Computed values

With PBEsol at r2SCAN's lattice, we obtain for a defect pair of As incorporated on the Te sublattice and P incorporated on the Te sublattice in zinc-blende CdTe (Cs-symmetric defect, net charge +1) a bond length P-As (at the defect, 64-site cell, one k-point) of 2.311 Å.